DFT results

We ran HSE03 on the hexagonal AlRbPH(11-20) surface (space group #186) (4.0-Å-thick slab) (remark: doubtful: it includes the strain energy of another functional's geometry) and found that its surface energy σ is 0.40 J/m2. When monoclinic intermetallic NiAg2Cu3Ir (space group #8) is calculated with r²SCAN, the mean atomic volume is 13.4 Å3/atom. We ran HSE on a neutral N interstitial in UPd5Al2 (space group Fmmm) (32-atom cell) and found that its electronic density of states near the Fermi level (within about 0.4 eV) is 0.261 states/eV per atom, its spin polarization P close to the Fermi level is 2.52 %, its total spin magnetic moment of the cell is 8.751 μB and its maximum local spin moment is 1.902 μB. Experiment gives undoped SrBi2O6 (P-31m) an optical gap of 2.0 eV (diffuse reflectance). We ran r²SCAN on Ru substituting for Bi in SrBi2O6 (space group P-31m) (6.25% Ru) and found that its calculated width of the largest electronic gap close to EF is 1.070 eV and its calculated highest occupied to lowest unoccupied eigenvalue gap is 1.070 eV. When an Ag atom occupying a Pt lattice site (AgPt) in L11 CuPt (1 out of 16) is calculated with r²SCAN, the energy of substitution is 0.80 eV. We ran HSE on the monoclinic Sr2ZnPBi(010) surface (space group #11) (8.9-Å-thick slab) and found that its calculated direct band gap is 1.317 eV. We ran r²SCAN on La8SiGe7 (space group Cm) and found that its calculated Eg is 0.00 eV. When a (010) film of Nb3MoRu2 (about 13 Å thick ({110} on the underlying cubic axes), with Rh for the outermost Ru) is calculated with GGA-PBEsol, the electronic density of states near the Fermi level (within about 0.2 eV) is 0.730 states/eV per atom. We ran r²SCAN on cubic intermetallic RuRh3 (space group #221) and found that its mean atomic volume is 13.7 Å3/atom. When the tetragonal Rh2SrSiGe(110) surface (space group #129) (8.5-Å-thick slab) is calculated with GGA-PBEsol, the surface energy σ is 1.23 J/m2. When an Al atom occupying an In lattice site (AlIn) in tetragonal intermetallic SrNi4In2 (space group #140) (1 out of 8) is calculated with r²SCAN, the electronic density of states near the Fermi level (within about 0.4 eV) is 0.795 states/eV per atom. When the hexagonal ordered Nb2BSn0.5Ge0.5(11-20) surface (space group #187) (4.9-Å-thick slab) is calculated with HISS, the electron work function is 3.94 eV.